We ran r2SCAN meta-GGA on NTi (lattice parameters set to InN values) and found that its incompressibility is 63 GPa. Experimentally, unstrained NTi (rock-salt, Fm-3m) has a bulk modulus of 318 GPa.

When GaO8Sc3Zn2 (R-3m, #166) is calculated with MACE-MPA-0 (machine-learned potential), the incompressibility is 162 GPa.